scandium(III) selenide, freestanding sheet, two monolayers in the same orientation, selenium above scandium by r2SCAN+D3(BJ) => EA 5.0 eV
PbAt2, freestanding sheet, bilayer, one layer rotated by 180°, At directly above Pb by r2SCAN+rVV10 => EA 3.8 eV